## BaTiO3 (Amm2), -4.5% biaxial strain in the (010) plane, other dimensions held
MACE-MPA-0 (machine-learned potential) results
energy relative to the unstrained structure: 63.86 meV atom⁻¹
half-trace of the in-plane stress tensor (compression negative): -19.44 GPa